Simulation summary

r²SCAN predicts that trigonal Zn6STe5 (No. 156) has a lattice parameter a of 4.237 Å, a c lattice constant of 20.87 Å, a ρ of 5.437 g/cm³ and an average distance from each atom to its closest neighbor of 2.565 Å.
r²SCAN gives hexagonal BaMgGa4 (No. 191) an atomic volume of 22.8 Å³/atom.